Simulation summary

| compound | method | nearest-neighbour C_ads–Ir_surf distance [Å] | nearest-neighbour O_ads–Ir_surf distance [Å] | length of the longest C-C bond within the adsorbed species [Å] | C–O bond length in the adsorbate [Å] |
|---|---|---|---|---|---|
| cyclo[C(CH$_3$)CCCHCH(O)] surface species on iridium (100) | rev-vdW-DF2 | 2.06 | 2.20 | 1.56 | 1.50 |